Calculated properties

- amorphous multicomponent oxide with In, Ga and Zn cations in a mole ratio of 1:3:2, O atom (bonded to 2 In, 1 Ga and 1 Zn at 1.87 to 2.24 Å), no defects, quench #2: r²SCAN with semicore states (remark: such values missed their lab check; a learned potential made the glass) C_Q (e²qQ/h) of ¹⁷O -2.57 MHz
- amorphous SiO$_{2}$ with 4.1 OH per 100 Å² of surface, MoOF4 adsorbed, simulation cell cross-section 1.45 nm²: transition-state theory on ωB97M-V//r²SCAN+rVV10 (remark: not checked against measurements; one patch of a glass that a learned potential made; the slab has a lower form) Arrhenius activation energy E$_{a}$,des for desorption of the intact molecule, T = 250 °C 0.93 eV, common logarithm of k$_{des}$ in s⁻¹ for the molecularly adsorbed species leaving intact at 150 °C 6.3, common logarithm of k$_{des}$ in s⁻¹ for the molecularly adsorbed species leaving intact at 250 °C 8.5, common logarithm of k$_{des}$ in s⁻¹ for the molecularly adsorbed species leaving intact at 350 °C 9.9, common logarithm of k$_{des}$ in s⁻¹ for the molecularly adsorbed species leaving intact at 450 °C 10.9
- amorphous phase of InGaZnO$_{4}$ (3 K/ps quench), Ga atom (with a share of the trapped electrons; neighbours O at 1.88, 1.93 and 1.94 Å; nearest metal Zn at 2.40 Å; 1.53 Å from the defect) at an O vacancy holding one H (charge -1; as H on metal; the missing O was bonded to 2 In and 1 Zn; nearest metals Zn at 1.4 Å, Ga at 1.5 Å, In at 2.4 Å, Zn at 2.9 Å and Zn at 3.5 Å): LAK ΔSCF on r²SCAN geometries (remark: not checked against measurements; a learned potential made the glass; metals trap two of the electrons, and in HSE06 such forms are almost never as stable as charge +1; without the cell's charged background, about 0.2 eV higher per unit of positive charge) Ga 2p chemical shift in binding energy, referenced to the average of all Ga sites in the defect-free film -0.37 eV
- Cu/1H-WS$_{2}$ monolayer with one upper-face S monovacancy (one Cu atom, no substrate), at the energy maximum along the penetration reaction coordinate: r²SCAN+rVV10 ΔE$_{def}$(sheet) 6.35 eV
- amorphous multicomponent oxide with In, Ga and Zn cations in a mole ratio of 3:1:2, O atom (bonded to 3 In and 1 Zn at 2.01 to 2.34 Å), no defects, quench #7: r2SCAN meta-GGA (remark: such values missed their lab check; a learned potential made the glass) C_Q (e²qQ/h) of ¹⁷O 4.30 MHz, quadrupolar asymmetry parameter η$_{Q}$ 0.39
- pristine RuAl (110) facet, surface Ru atom (bonded to 6 Al and 4 Ru, and to O of the adsorbate; 0.1 Å above the adsorbate-free surface's top heavy atom) beside intact adsorbed SiMe3(OH), adsorbate coverage of 1.00 per nm²: r²SCAN+rVV10 minimum Ru–Al bond length 2.58 Å, longest Ru–Al bond length 2.63 Å, d$_{min}$(Ru–Ru) 2.99 Å, length of the longest ruthenium–ruthenium bond 3.04 Å, interatomic distance of the Ru-O bond (substrate to adsorbate) 2.27 Å
- orthorhombic Si$_{2}$N$_{2}$O (No. 36), Sn on the Si site, charge 0, atom: O with 1 Si at 1.62 Å and 1 Sn at 1.92 Å, 1.9 Å from the defect: HSE06 ΔSCF on r²SCAN geometries (remark: such values missed their lab check) ΔE$_{B}$(O 1s) relative to the perfect crystal -0.53 eV
- 3C-SiC (No. 216), pair made of P on the Si site and a vacancy on the C sublattice, ground-state structure at each charge state q: DD-r²SCAN (remark: not checked against measurements) Ω$_{rel}$ for q = +1 with E$_{F}$ at the valence-band maximum -2.1 Å3, Ω$_{rel}$ for q = +1 with E$_{F}$ at the conduction-band minimum -2.4 Å3, sensitivity of the defect formation energy to biaxial tensile strain in the (001) plane, charge state +1, electron chemical potential at the VBM 41 meV/%, strain sensitivity of the defect formation energy under [110] uniaxial tensile stress, signed minimum over orientations (q = +1, Fermi level at VBM) -64 meV/%, strain coefficient of the formation energy (tension positive) for uniaxial loading along [110] with free lateral relaxation, most positive over orientations, charge +1, Fermi level at E$_{V}$ 108 meV/%
- wurtzite InN (No. 186), Ni on the In site: HSE06 hybrid DFT (remark: a charge may not be stable; this method missed its lab check) highest stable charge state 3 e, lower end of the stable charge-state range 0.00 e
- gaseous Co(acac), name: (acetylacetonato)cobalt: B2GP-PLYP-D3(BJ)//ωB97X-D3(BJ) (remark: not checked against measurements; spin-contaminated; an electronic state is unsure) vertical ionization energy 6.32 eV, ionization energy (adiabatic) 6.15 eV, vertical electron affinity (VEA) 0.26 eV, EA_ad 0.61 eV
- the gas-phase ion-pair formation e⁻ + MgCpH → MgH⁺ + Cp⁻ + e⁻: CCSD(T)//ωB97X-D3(BJ) (remark: not checked against measurements) thermodynamic threshold energy at 0 K 8.85 eV
- amorphous Ga$_{2}$O$_{3}$, Ga atom (with a share of the trapped electrons; neighbours O at 1.92, 1.97, 2.00 and 2.10 Å; nearest metal Ga at 2.43 Å; 5.37 Å from the defect) at interstitial H (charge -1; as a hydroxyl; nearest metals Ga at 2.4 Å, Ga at 2.4 Å, Ga at 2.5 Å, Ga at 2.8 Å and Ga at 3.2 Å): LAK ΔSCF on r²SCAN geometries (remark: not checked against measurements; a learned potential made the glass; metals trap two of the electrons, and in HSE06 such forms are almost never as stable as charge +1; includes a lasting rearrangement of the glass; without the cell's charged background, about 0.2 eV higher per unit of positive charge) Ga 2p chemical shift in binding energy, referenced to the average of all Ga sites in the defect-free film -0.80 eV
- wurtzite AlN co-doped with Zn (33.3% of cation sites) and V (16.7% of cation sites), fully relaxed, one Al$_{24}$Zn$_{16}$V$_{8}$N$_{48}$ SQS, lowest unconstrained polarization switching pathway found for 48 f.u.: DFT-LDA (remark: not checked against measurements) transition-state energy for polarization switching, relative to the initial polar state 49.1 meV per formula unit
- CH$_{3}$N(CH)CH* → CH$_{3}$NCH* + CH* on Ni(111): optB88-vdW//rev-vdW-DF2 (remark: not checked against measurements) reaction energy for separately adsorbed reactants and products -0.55 eV
- the gas-phase dissociation SiF3(hfac)⁺ (rearranged) → SiF3⁺ + hfac, hfac: hexafluoroacetylacetonato: ωB97M-V//ωB97X-D3(BJ) (remark: not checked against measurements) energy change on dissociation at 0 K 3.26 eV
- La,Nb-codoped polar orthorhombic ZrO$_{2}$ (Pca2₁) with 6.25% La and 6.25% Nb on the cation sites, (001)-oriented film at +2% biaxial strain, single Zr$_{28}$La$_{2}$Nb$_{2}$O$_{64}$ special quasirandom structure: r²SCAN+rVV10 mean Born dynamical charge of La 4.33 e, mean Born dynamical charge of Zr 5.39 e, mean Born dynamical charge of Nb 6.22 e, mean Born dynamical charge of O -2.69 e